monoclinic zirconia, vacancy–Y complex ($\mathrm{V_{O}}$–$\mathrm{Y_{Zr}}$), charge 0, spin 1/2, on the O site with 3 Zr at a mean 2.09 Å, about C1 symmetry, nucleus: Zr with 6 O at 2.05 to 2.27 Å, 3.49 Å from the atom with the most spin; HSE06 hybrid DFT (remark: hardly checked against measurements for such a metal; much of the isotropic part may be the PAW potential's error; the isotropic part is numerically unsure by about 3 MHz; the orbital term is left out, and may be large; the isotropic part lacks core polarization); ⁹¹Zr principal hyperfine coupling constant of smallest magnitude: -22.7 MHz; ⁹¹Zr hyperfine interaction tensor eigenvalue of second-largest magnitude: -28.7 MHz; A(⁹¹Zr) principal value (largest in magnitude): -60.4 MHz
ordered Hf$_{0.5}$Zr$_{0.5}$O$_2$ in Pc, No. 7, Si–Al complex ($\mathrm{Si_{Hf}}$–$\mathrm{Al_{Hf}}$), polar orthorhombic phase, Hf and Zr in alternate (001) planes, charge 0, spin 1/2, about C1 symmetry, nucleus: Zr with 7 O at 2.02 to 2.37 Å, 2.15 Å from the atom with the most spin; HSE06 hybrid DFT (remark: a lower, rearranged state exists; the isotropic part is numerically unsure by about 3 MHz; the isotropic part lacks core polarization); ⁹¹Zr principal hyperfine coupling constant of smallest magnitude: 6.18 MHz; ⁹¹Zr hyperfine interaction tensor eigenvalue of second-largest magnitude: 7.74 MHz; A(⁹¹Zr) principal value (largest in magnitude): 8.23 MHz